| Compound | Symmetry | Method | Remark | Result |
|---|---|---|---|---|
| CuGaSe2 | I-42m, no. 121 | GGA-PBEsol | - | C44 2.84 GPa; Poisson's ratio (Voigt–Reuss–Hill average) 0.336 |
| Co8Au | I4/mmm, no. 139 | MACE-MPA-0 (machine-learned potential) | - | C44 119.8 GPa; Poisson's ratio (Voigt–Reuss–Hill average) 0.283; longitudinal acoustic velocity (polycrystalline average) 5.329 km s⁻¹; vt (polycrystal) 2.929 km s⁻¹; θD^el 427.3 K |
| MgTiPdIn | P4mm, no. 99 | PET-OMat-S (machine-learned potential) | - | C44 44.47 GPa; Poisson's ratio (Voigt–Reuss–Hill average) 0.295 |
| Fe6Ga | R-3m, no. 166 | MACE-MPA-0 (machine-learned potential) | - | C44 68.01 GPa; Poisson's ratio (Voigt–Reuss–Hill average) 0.312; longitudinal acoustic velocity (polycrystalline average) 5.954 km s⁻¹; vt (polycrystal) 3.111 km s⁻¹; θD^el 451.1 K |
| Ti3TaCoAl5 | P4mm | PET-OMat-S (machine-learned potential) | - | C44 114.4 GPa; Poisson's ratio (Voigt–Reuss–Hill average) 0.251; longitudinal acoustic velocity (polycrystalline average) 6.336 km s⁻¹; vt (polycrystal) 3.654 km s⁻¹; θD^el 485.3 K |
| RuPdAs | F-43m | GGA-PBEsol | - | C44 62.34 GPa; Poisson's ratio (Voigt–Reuss–Hill average) 0.329; longitudinal acoustic velocity (polycrystalline average) 5.513 km s⁻¹; vt (polycrystal) 2.783 km s⁻¹; θD^el 372.2 K |
| CrPt12Pd3 | P4/mmm, no. 123 | SevenNet-0 (machine-learned potential) | - | C44 81.67 GPa; Poisson's ratio (Voigt–Reuss–Hill average) 0.390 |
| In2Ga4PSb5 | P3m1, no. 156 | MACE-MPA-0 (machine-learned potential) | - | C44 20.84 GPa; Poisson's ratio (Voigt–Reuss–Hill average) 0.292; theoretical Vickers hardness (Hv, empirical model) 3.507 GPa |
| YScAgCu | P4mm, no. 99 | PET-OMat-S (machine-learned potential) | - | C44 33.31 GPa; Poisson's ratio (Voigt–Reuss–Hill average) 0.327; longitudinal acoustic velocity (polycrystalline average) 4.242 km s⁻¹; vt (polycrystal) 2.152 km s⁻¹; θD^el 262.2 K |
| Ba3Ru2O7 | I4/mmm, no. 139 | GGA-PBEsol | doubtful | C44 52.95 GPa; Poisson's ratio (Voigt–Reuss–Hill average) 0.319 |
| Mg4GaSn | P4/mmm, no. 123 | PET-OMat-S (machine-learned potential) | - | C44 21.46 GPa; Poisson's ratio (Voigt–Reuss–Hill average) 0.287; longitudinal acoustic velocity (polycrystalline average) 4.572 km s⁻¹; vt (polycrystal) 2.500 km s⁻¹; θD^el 285.1 K |
| La3CoGa3Sn2 | P-62m, no. 189 | PET-OMat-S (machine-learned potential) | - | C44 52.88 GPa; Poisson's ratio (Voigt–Reuss–Hill average) 0.281; longitudinal acoustic velocity (polycrystalline average) 3.854 km s⁻¹; vt (polycrystal) 2.127 km s⁻¹; θD^el 242.6 K |
| Ta4Pt | I4/m, no. 87 | EAM (force field) | - | C44 80.94 GPa; Poisson's ratio (Voigt–Reuss–Hill average) 0.356; longitudinal acoustic velocity (polycrystalline average) 3.961 km s⁻¹; vt (polycrystal) 1.871 km s⁻¹; θD^el 240.1 K |
| TiCuSb | I4/mmm | PET-OMAD-S (machine-learned potential) | - | C44 39.97 GPa; Poisson's ratio (Voigt–Reuss–Hill average) 0.297; longitudinal acoustic velocity (polycrystalline average) 4.918 km s⁻¹; vt (polycrystal) 2.641 km s⁻¹; θD^el 343.3 K |
| Y2CuAl3 | P3m1, no. 156 | PET-OMat-S (machine-learned potential) | - | C44 64.17 GPa; Poisson's ratio (Voigt–Reuss–Hill average) 0.215; longitudinal acoustic velocity (polycrystalline average) 5.752 km s⁻¹; vt (polycrystal) 3.466 km s⁻¹; θD^el 416.2 K |
| Cs2AlHF4 | P4/mmm, no. 123 | SevenNet-l3i5 (machine-learned potential) | - | C44 12.37 GPa; highest zone-center phonon frequency of the computed cell 1053 cm⁻¹; Cs2AlF5–Cs2AlH5 mixing energy (P4/mmm endmembers as reference) 13.28 meV/atom; Poisson's ratio (Voigt–Reuss–Hill average) 0.249; longitudinal acoustic velocity (polycrystalline average) 3.370 km s⁻¹; vt (polycrystal) 1.949 km s⁻¹ |